DFT results

The (11$\bar{2}$0) face of RuO$_3$ (ruthenium oxide) in P6$_3$22 (11.8 Å film) was studied in HSE12, where its E$_{vac}$ − E$_F$ equals 7.24 eV. Within N12, BiAs3S6 in P21/m (remark: doubtful) is found to have a relative permittivity ε$_r$ (electronic contribution, averaged over directions) of 12.20 and a long-wavelength index of refraction (isotropic average) of 3.493. The (001) face of Ta-Nb-W-Mo compound TaNbWMo$_3$ in P2$_1$/m (8.5 Å film) was studied in HSEsol, where its mean density of states in a window of roughly ±0.2 eV centred on E$_F$ equals 0.727 states/eV per atom. Within DFT-HSE06, a neutral manganese self-interstitial ($\mathrm{Mn_{i}}$) in K$_2$H$_2$MnOF$_5$ in P2$_1$/m (44-atom cell) (remark: not the ground state) is found to have a total magnetic moment per cell of 23 μ_B and a largest atomic spin magnetic moment of 4.340 μ_B. Within DFT-HSE06, the (110) face of NbAlC (niobium aluminum carbide) in P4/nmm (11.1 Å film) is found to have a mean density of states in a window of roughly ±0.2 eV centred on E$_F$ of 0.365 states/eV per atom. Sulfur replacing chlorine ($\mathrm{S_{Cl}}$) in a sheet of TlOCl (1 in 8) was studied in DFT-HSE06, where its calculated largest energy gap near the Fermi level equals 1.771 eV, its calculated HOMO-LUMO energy gap ΔE$_{HL}$ equals 1.771 eV, its total magnetic moment per cell equals 1 μ_B and its largest atomic spin magnetic moment equals 0.784 μ_B. Within HSEsol, Cr2Pd2C in R-3m is found to have a mean density of states in a window of roughly ±0.2 eV centred on E$_F$ of 0.676 states/eV per atom. A neutral vacant titanium site ($\mathrm{Va_{Ti}}$) (next to 6 Mo, 6 Nb and 2 Ti) in Ti-Nb-Mo compound Ti$_5$Nb$_5$Mo$_2$ in C2/m (36-atom cell) was studied in DFT-r2SCAN, where its mean density of states in a window of roughly ±0.4 eV centred on E$_F$ equals 1.359 states/eV per atom. Within DFT-HSE06, the (010) surface of MgCd2Te3 in Cc (13.7 Å film) is found to have a calculated energy band gap of 2.40 eV. A neutral vacant oxygen site ($\mathrm{Va_{O}}$) (next to 3 Mg and 1 Sn) in Mg$_3$ZnSn$_2$O$_8$ (magnesium zinc tin oxide) in Imm2 (28-atom cell) was studied in DD-r²SCANH+SOC, where its calculated largest energy gap near the Fermi level equals 3.685 eV and its calculated HOMO-LUMO energy gap ΔE$_{HL}$ equals 3.685 eV. Within DFT (LDA), magnesium replacing silver ($\mathrm{Mg_{Ag}}$) (next to 12 Ag) in Ag-Cu compound Ag$_3$Cu$_4$ in R$\bar{3}$m (16.7% Mg) is found to have a mean density of states in a window of roughly ±0.4 eV centred on E$_F$ of 0.294 states/eV per atom. Lanthanum replacing calcium ($\mathrm{La_{Ca}}$) (site 1 of 2) in Ca$_2$Al$_3$Si$_4$ (calcium aluminum silicide) in P2$_1$ (1 in 8) was studied in DFT (LDA) (remark: doubtful: it includes the strain energy of another functional's geometry), where its substitutional energy equals -0.47 eV. A neutral Ni antisite on the Sn site (NiSn) in FeNiSnO4 in Imma (calculated in a cell of 28 atoms) was studied in DFT-r2SCAN, where its mean outward displacement of first-shell atoms from the defect site equals 0.028 Å and its max. displacement of host atoms equals 0.209 Å. A neutral vanadium self-interstitial in VPbAsO$_6$ in P312 (27-atom cell) was studied in DFT-r2SCAN, where its total magnetic moment per cell equals 5 μ_B and its largest atomic spin magnetic moment equals 1.627 μ_B. HgAg$_2$GeTe$_4$ in I$\bar{4}$ was studied in r²SCAN+rVV10, where its calculated HOMO-LUMO energy gap ΔE$_{HL}$ equals 0.105 eV. ZnHfN$_2$ (zinc hafnium nitride) in I$\bar{4}$2d was studied in DFT-r2SCAN, where its calculated largest energy gap near the Fermi level equals 2.550 eV and its calculated HOMO-LUMO energy gap ΔE$_{HL}$ equals 2.550 eV.